Calculated properties

loss of one O atom from adsorbed CHCCCHCO to the Ir(100) surface, leaving CHCCCHC* and O*; rev-vdW-DF2; C-O separation at the saddle point for the dissociating bond: 2.02 Å; ν$_{imag}$ of the transition state (magnitude, slab frozen): 328 cm-1; Bader charge on the adsorbate in the transition state (net): -1.23 e; ΔE$_{ZPE}$‡ for the forward reaction: -0.06 eV
elementary step HCOOH* → HCO* + OH* over Mo(110) in the presence of 7.1 preadsorbed CO species per nm², in-plane cell area 1.12 nm²; rev-vdW-DF2; C-O separation at the saddle point for the dissociating bond: 1.91 Å; ν$_{imag}$ of the transition state (magnitude, slab frozen): 281 cm-1; Bader charge on the adsorbate in the transition state (net): -0.92 e; ΔE$_{ZPE}$‡ for the forward reaction: -0.07 eV